Calculated properties

Formula & Space group & Theory & ΔH$_f$ [eV per atom] \\
\hline
FeCa$_4$O$_5$ & R$\bar{3}$m, rhombohedral & r2SCAN+U & -2.90 \\
ZnLi$_2$O$_2$ & C2, monoclinic & r²SCAN & -1.73 \\
MnNa$_2$Se$_4$ & I$\bar{4}$2d, tetragonal & r²SCAN & -0.80 \\
MnPdF5 & P-1 & r²SCAN & -2.17 \\